Computed values

| Formula | Functional | Remark | Adsorption energy ΔE_ads (exothermic negative) [eV] | Energy of formation from CH₄(g), H₂O(g) and H₂(g) [eV] |
|---|---|---|---|---|
| CO adsorbate on Ni(111) | optB88-vdW//rev-vdW-DF2 | the same calculation in rev-vdW-DF2 missed its lab check | -1.93 | 0.70 |